DFT results

| Compound | Case | Method | Remark | Molecular adsorption energy (negative if bound) [eV] |
|---|---|---|---|---|
| a-SiO2 (4.1 OH/nm²) | (cyclopentadienyl)tris(dimethylamido)hafnium adsorbed on a full inhibitor layer of 2,2,6,6-tetramethyl-3,5-heptanedione (enol) (bound by Hthd + OH* → C11H19O2* + H2O; 1.4 per nm²), less one molecule per cell,, A = 1.45 nm² per cell | ωB97M-V//r²SCAN+rVV10 | not checked against measurements; one patch of a glass that a learned potential made; the slab has a lower form | -1.13 |
| a-Si3N4 slab terminated by NH2 (4.3 nm⁻²) and NH (4.3 nm⁻²) | tricarbonyl(trimethylenemethane)ruthenium adsorbed on a full inhibitor layer of butylamine (bound by BuNH2 → C4H11N*; 1.7 per nm²), A = 1.16 nm² per cell | ωB97M-V//r²SCAN+rVV10 | not checked against measurements; one patch of a glass that a learned potential made; the reference layer relaxed to a lower form; the slab has a lower form | -0.87 |